Computed values

When LaCu2Ni3 (P6/mmm, No. 191) is calculated with optB86b-vdW, the formation enthalpy is -0.27 eV per atom. In experiments on it, the formation enthalpy is -128.3 kJ/mol (298 K).

When Zr2ScN3 (Immm, No. 71) is calculated with GGA-PBEsol, the density of states within about 0.4 eV of the Fermi energy is 0.260 states/eV per atom, the orientationally averaged unscreened plasma frequency is 7.022 eV, the direction-averaged ρλ is 9.356 10⁻¹⁶ Ω m² and the ΔH_mix relative to ZrN (Fm-3m) and ScN (Fm-3m) is -36.20 meV atom⁻¹.

When an arsenic-for-silicon substitution in Ge2Si (P21/m, No. 11) (1 out of 8) is calculated with GGA-PBE (remark: doubtful), the substitution energy E_sub is 0.25 eV.

When a cadmium-for-aluminum substitution (next to 6 Al and 6 Nb) in NbMoAlC (P-6m2, No. 187) (dopant: Cd, 12.5%) is calculated with GGA-PBE, the density of states within about 0.4 eV of the Fermi energy is 0.487 states/eV per atom.

When a neutral indium vacancy (site 1 of 3) in ordered In0.75Ga0.25As0.5Sb0.5 (Pm, No. 6) (32-site supercell, all Δμ = 0 relative to the elemental phases) is calculated with MACE-MPA-0 (machine-learned potential), the formation energy is 1.21 eV.

We ran GGA-PBE on CuPt-ordered Ga0.5Al0.5As and found that its theoretical largest energy gap near the Fermi level is 0.879 eV and its theoretical ε(lowest unoccupied) − ε(highest occupied) is 0.879 eV.

When the (11-20) surface of CdHgS2 (R3m) (8.4 Å film) is calculated with GGA-PBEsol (remark: doubtful: it includes the strain energy of another functional's geometry), the surface energy γ is 0.31 J/m².

When RhCo (Pmmn, No. 59) is calculated with DFT-LDA, the formation enthalpy is 0.08 eV per atom.